Computed values

At the PBEsol level, Pb4SSe2Te in Pmm2 (at p = 3 GPa) shows a calculated band gap of 0.0 eV.
At the SCAN level, Li2PbGa in P4/mmm shows a calculated band gap of 0.0 eV.